DFT results

rhombohedral BiFeO3 [R3c], (11-20) surface
functional: r2SCAN+U+rVV10
surface energy: 1.37 J/m²